Calculated properties

## Cs2BeZrSe4 [No. 70]
r²SCAN+rVV10 results
volume: 34.0 Å³/atom

## La6RuIn2 [No. 189]
DFT-r2SCAN results
states at the Fermi level: 1.15 per eV per atom

## La5Zn2Ga5 [No. 12]
DFT-r2SCAN results
unscreened plasma energy of free electrons: 2.45 eV
least unscreened plasma energy over polarisations: 2.10 eV
lowest plasmon: 12.59 eV
plasmonic quality −ε1/ε2 at 633 nm: 0.01
sunlight absorbed by an opaque piece: 42 %
daylight through a 10 nm film: 25 %

## La5Si2As2 [No. 64]
r²SCAN+rVV10 results
field gradient Vzz (Si): 3.05 ×10²¹ V/m²
field gradient's asymmetry (Si): 0.09
field gradient Vzz (As): 3.11 ×10²¹ V/m²
field gradient's asymmetry (As): 1
quadrupole coupling size (As): 23.4 MHz
highest NQR line (As): 13.5 MHz

## Nb2Co3B2 [No. 12]
DFT-r2SCAN results
log moment slope with log volume: 2.61
hydrostatic bulk modulus: 246 GPa

## CaNiPdO4 [No. 74]
r²SCAN+U results
quadrupole coupling size (Ni): 26.4 MHz
highest NQR line (Ni): 13.2 MHz

## Ti2TaZn [No. 123]
DFT-r2SCAN results
plasma frequency: 3.86 eV
rms Fermi velocity: 3.88 ×10⁵ m/s
resistivity times mean free path: 13.2 ×10⁻¹⁶ Ω m²
lowest plasma frequency: 3.67 eV
highest plasma frequency: 4.21 eV
resistivity times mean free path along best axis: 11.1 ×10⁻¹⁶ Ω m²

## SrPtGeSi2 [I4mm]
DFT-r2SCAN results
interband ε2 (3 eV): 17
interband ε2 (5 eV): 8.2